Computed values

[ωB97M-V//ωB97X-D3(BJ)] metathesis reaction GeH4 + SiH2Cl2 → GeH3Cl + SiH3Cl in the gas phase (remark: not checked against measurements): 298 K reaction enthalpy = 29.0 kJ mol⁻¹, molar Gibbs energy change on reaction at 100 °C and a pressure of 1 bar = 25.1 kJ mol⁻¹, molar Gibbs energy change on reaction at 200 °C and a pressure of 1 bar = 24.0 kJ mol⁻¹, molar Gibbs energy change on reaction at 300 °C and a pressure of 1 bar = 23.0 kJ mol⁻¹, molar Gibbs energy change on reaction at 400 °C and a pressure of 1 bar = 21.9 kJ mol⁻¹
[r2SCAN-D4//PBE0-D3(BJ)] the gas-phase reaction SiH3Cl + NH3 → SiH3(NH2) + HCl: ΔH_298K for the reaction = 45.9 kJ mol⁻¹
[r2SCAN-D4//PBE0-D3(BJ)] gas-phase reaction Al(CH3O)I2 → AlI2 + CH3O (remark: not checked against measurements): ΔH_298K of reaction = 423.1 kJ mol⁻¹
[ωB97M-V//PBE0-D3(BJ)] gas-phase reaction Si(CH3)3(N(C(CH3)(NCH(CH3)2))(CH(CH3)2)) → Si(CH3)3(N(C(CH3)(NH))(CH(CH3)2)) + CH3CHCH2 (remark: not checked against measurements; a species has a lower, rearranged form): ΔH_298K of reaction = 74.0 kJ mol⁻¹
[PBE0-D3(BJ)//ωB97X-D3(BJ)] gas-phase proton-transfer reaction WOCl4 + HI → WOCl3I + HCl (remark: the same calculation in ωB97M-V missed its lab check on transition metals' reaction enthalpies): 298 K reaction enthalpy = 5.5 kJ mol⁻¹
[CCSD(T)//ωB97X-D3(BJ)] gas-phase proton-transfer reaction SiH3N(CH3)2 + HCl → SiH3Cl + HN(CH3)2: 298 K reaction enthalpy = -37.7 kJ mol⁻¹
[RPBE//PBE0-D3(BJ)] gas-phase reaction Mo(CH2CHCHCH2)3 → Mo(CH2CHCHCH2)2 + CH2CHCHCH2 (remark: not checked against measurements; a ground state's spin is unsure): ΔH_298K of reaction = 78.4 kJ mol⁻¹
[PBE0-D3(BJ)] gas-phase reaction Al(nBu)Cl2 → AlHCl2 + C4H8, C4H8: 1-butene (remark: not checked against measurements): ΔH_298K for the reaction = 142.3 kJ mol⁻¹, reaction entropy ΔSr (298 K, 1 bar) = 168 J/(mol K)
[CCSD(T)//ωB97X-D3(BJ)] the gas-phase protolysis WF6 + H2O2 → W(OOH)F5 + HF (remark: the same calculation in ωB97M-V missed its lab check on transition metals' reaction enthalpies): 298 K reaction enthalpy = 8.1 kJ mol⁻¹
[PW6B95-D3(BJ)//ωB97X-D3(BJ)] gas-phase reaction HfCl4 + Si(OH)(CH3)(OSiH3)2 → Hf(OSi(CH3)(OSiH3)2)Cl3 + HCl, second reactant: a molecular model of a silanol beside a methyl; surface modeled: a low-k organosilicate (remark: not checked against measurements): 298 K reaction enthalpy = -22.6 kJ mol⁻¹
[rev-vdW-DF2//PBE0-D3(BJ)] gas-phase reaction AlH2(EtCp) → AlH2(CH3) + cyclo[C(CH2)CHCHCHCH] (remark: not checked against measurements): ΔH_298K of reaction = 147.5 kJ mol⁻¹
[CCSD(T)//ωB97X-D3(BJ)] gas-phase proton-transfer reaction WF6 + CH3OH → W(CH3O)F5 + HF (remark: the same calculation in ωB97M-V missed its lab check on transition metals' reaction enthalpies): 298 K reaction enthalpy = -27.5 kJ mol⁻¹